Calculated properties

Q: What does optB88-vdW give for ordered Ta₀.₆₂₅Nb₀.₃₇₅N (Amm2, #38)?
A: The density of states within about 0.4 eV of the Fermi level is 0.182 states/eV per atom.

Q: What does DFT (r2SCAN) give for Lu substituting for Zr in ZrWTi3C5 (R3m) (1 in 4)?
A: The density of states within about 0.4 eV of the Fermi level is 0.228 states/eV per atom.

Q: What does BEEF-vdW give for Se substituting for B in alpha-MoB2 (P6/mmm) (1 in 16)?
A: The density of states within about 0.4 eV of the Fermi level is 0.548 states/eV per atom.

Q: What does BEEF-vdW give for a neutral Sr-on-Ca antisite (Sr_Ca) in SrCa₂Al (P4/mmm, #123) (32-atom supercell)?
A: The density of states within about 0.4 eV of the Fermi level is 0.941 states/eV per atom.

Q: What does DFT (r2SCAN) give for Al substituting for Ge (Al_Ge) in MgPtPdGe (F4̄3m, #216) (1 in every 8 substituted)?
A: The density of states within about 0.4 eV of the Fermi level is 0.401 states/eV per atom.

Task: estimate the DFT (PBEsol) result for Bi substituting for Sn (Bi_Sn) (site 7 of 8) in ordered Sn₀.₅Ge₀.₁₈₇₅Si₀.₃₁₂₅ (Pm, #6) (1 in every 16 substituted).
Answer: density of states within about 0.4 eV of the Fermi level 0.183 states/eV per atom

Task: estimate the WC result for a neutral Ba vacancy in Ba2LaZrO6 (C2/m) (30-atom cell) (remark: doubtful: the cells may differ in a second way, such as a distortion that only some of them made, so their differences needn't come from the stated change).
Answer: density of states within about 0.4 eV of the Fermi level 0.857 states/eV per atom

Q: What does DFT (PBEsol) give for a neutral Zn-on-Sc antisite (Zn_Sc) in MgScCuZn (F4̄3m, #216) (32-atom supercell)?
A: The density of states within about 0.4 eV of the Fermi level is 0.532 states/eV per atom.

Task: estimate the DFT (PBEsol) result for V5InC2 (Immm).
Answer: density of states within about 0.4 eV of the Fermi level 0.646 states/eV per atom, shear modulus (Hill average) 105.0 GPa, Young's modulus (Hill average) 271.2 GPa, Poisson's ratio (Hill average) 0.292, longitudinal speed of sound in a polycrystal 7.176 km/s and transverse speed of sound in a polycrystal 3.891 km/s

Task: estimate the rVV10 result for a neutral Ru-on-Mg antisite in MgTaRuCo (F-43m) (32-atom cell).
Answer: density of states within about 0.4 eV of the Fermi level 0.495 states/eV per atom, spin polarisation near the Fermi level 6.60 %, net spin moment of the cell 2.675 μB and largest spin moment on one atom 0.603 μB

Task: estimate the v2-sregTM result for Ca₂Pd₆Sb₃ (P6̄2m, #189).
Answer: density of states within about 0.4 eV of the Fermi level 0.387 states/eV per atom

Q: What does BLYP give for Zn substituting for Cu (Zn_Cu) (6-fold site) in Ni₄Cu₃In₃ (P3̄m1, #164) (1 in every 9 substituted)?
A: The density of states within about 0.4 eV of the Fermi level is 0.562 states/eV per atom.

Q: What does TASK give for Ca2CuO3 (Immm)?
A: The density of states within about 0.4 eV of the Fermi level is 0.118 states/eV per atom.

Task: estimate the DFT (r2SCAN) result for Rh₄Cu₅ (I4/mmm, #139).
Answer: density of states within about 0.4 eV of the Fermi level 1.044 states/eV per atom

Task: estimate the DFT (PBEsol) result for RhPt₂ (I4₁/amd, #141).
Answer: density of states within about 0.4 eV of the Fermi level 1.585 states/eV per atom

Q: What does DFT (PBEsol) give for V₅Se₄ (I4/m, #87)?
A: The density of states within about 0.4 eV of the Fermi level is 0.715 states/eV per atom.